RuTaTiW (#99), (1 1 0) slab, 13.3 Å slab by HSE06 -> computed band gap 0.00 eV
Ru2Si2Yb, (100)-oriented slab, thickness ≈ 8 Å, Fe substituted for the outermost Ru by HSE06 -> computed band gap 0.00 eV